Calculated properties

Calculations on In₂Ga₂P₃Sb (Cmm2) (Imm2 site ordering) with DFT (PBEsol) yield a calculated electronic band gap of 0.0 eV.
With DFT (r2SCAN), we obtain for Zn₂SnSiO₆ (R3) a calculated electronic band gap of 2.4 eV.
When TiO2 (P42/mnm) is measured, the band gap is 3.0 eV (rutile). With HSEsol, we obtain for rutile titanium dioxide a calculated electronic band gap of 3.3 eV.
Calculations on Li₇Sn₂ (Cmmm) with AM05 yield a calculated electronic band gap of 0.0 eV.